| formula | symmetry | case | theory | result |
|---|---|---|---|---|
| TiNb2As | I-4 | (1 1 0) slab, 14.4 Å film | r2SCAN | density of states within about 0.2 eV of the Fermi energy 0.796 states/eV per atom |
| Ru4AuAl5 | P4/mmm | (1 0 1) slab, 8.9 Å film | PBEsol | density of states within about 0.2 eV of the Fermi energy 0.680 states/eV per atom |
| CrRu3 | P63/mmc | - | PBEsol | density of states within about 0.2 eV of the Fermi energy 1.049 states/eV per atom |
| TaV3Te8 | R-3m | two-dimensional crystal, 1 layer | r²SCAN+D3(BJ) | density of states within about 0.2 eV of the Fermi energy 0.635 states/eV per atom; spin polarisation near the Fermi level 68.98 %; maximum spin magnetic moment on a single atom 1.739 μB |
| Sc2Cu2In | P4/mbm | - | WC | density of states within about 0.2 eV of the Fermi energy 0.774 states/eV per atom |
| Nb3N | Pnma | (1 0 0) slab, 13.7 Å film | PBEsol | density of states within about 0.2 eV of the Fermi energy 0.631 states/eV per atom |
| TaRhAl2 | P4/mmm | (1 1 0) slab, 8.3 Å film | HSE06 | density of states within about 0.2 eV of the Fermi energy 0.435 states/eV per atom |
| Zr3Pd2In | P4/mmm | (110) surface, 8.9 Å film | r2SCAN | density of states within about 0.2 eV of the Fermi energy 0.998 states/eV per atom |